Computed values

At the r2SCAN0 with 15% exact exchange level, ordered PbI₁.₅Br₀.₅ (space group P2₁/m) (share: 15) shows a r2SCAN0 band gap with 15% exact exchange of 3.35 eV.